Computed values

delta-Al3Pd2, Rh incorporated on the Al sublattice (6-fold site), sublattice concentration 1/27 / r²SCAN / density of electronic states g(E) within roughly 0.4 eV on either side of the Fermi level 0.311 states/eV per atom
Pt7Ni (Fm-3m), neutral O interstitial, 32-atom cell / GGA-PBEsol / density of electronic states g(E) within roughly 0.4 eV on either side of the Fermi level 1.375 states/eV per atom / electron spin polarization in an energy window around EF -16.74 % / largest atomic spin magnetic moment 0.842 μB
TiPo (P63/mmc), (11-20) surface, 3.7 Å film / r²SCAN / density of electronic states g(E) within roughly 0.4 eV on either side of the Fermi level 1.943 states/eV per atom
calcium tin antimonide (CaSn2Sb) (P4/mmm) / LDA / density of electronic states g(E) within roughly 0.4 eV on either side of the Fermi level 0.503 states/eV per atom
La2PtPd5 (Pbam), Zn substituting for Pt, 1 in 4 / GGA-PBEsol / density of electronic states g(E) within roughly 0.4 eV on either side of the Fermi level 0.241 states/eV per atom
Mg-Au-Zn compound Mg3AuZn8 (Cm), neutral antisite Au on the Zn sublattice (site 3 of 4), 36 atoms per supercell / GGA-PBEsol / density of electronic states g(E) within roughly 0.4 eV on either side of the Fermi level 0.238 states/eV per atom
Ta-V compound Ta4V3 (C2/m) / r²SCAN / density of electronic states g(E) within roughly 0.4 eV on either side of the Fermi level 1.434 states/eV per atom
double perovskite IrLuBa2O6 / r²SCAN / density of electronic states g(E) within roughly 0.4 eV on either side of the Fermi level 0.294 states/eV per atom / electron spin polarization in an energy window around EF -89.34 % / largest atomic spin magnetic moment 0.960 μB